{"compound": "MgCdSTe", "space_group": "P3m1", "system": "+1% biaxial strain in the (0001) plane", "method": "PBE+D3(BJ)", "energy relative to the unstrained cell [meV/atom]": 1.270, "mean in-plane stress, positive in tension [GPa]": 0.695}
{"compound": "NiNb₂Ti₅Si₈", "space_group": "Pm", "system": "+2% biaxial strain parallel to (001)", "method": "optB86b-vdW", "density of states within about 0.4 eV of the Fermi level [states/eV per atom]": 0.506}
{"compound": "Cu₂AgCo₅", "space_group": "Pm", "system": "-0.8% biaxial strain parallel to (100)", "method": "DFT (PBE)", "lattice constant a [Å]": 5.146, "lattice constant b [Å]": 4.118, "lattice constant c [Å]": 5.159, "density [g/cm³]": 9.185, "mean distance to the nearest neighbour [Å]": 2.473, "shortest distance from Ag to its first shell of neighbours [Å]": 2.556}
{"compound": "ordered Al₀.₅Ga₀.₅Sb₀.₂₅As₀.₇₅", "space_group": "Pm", "method": "vdW-DF-cx", "remark": "doubtful: it includes the strain energy of another functional's geometry", "formation energy [eV/atom]": -0.3}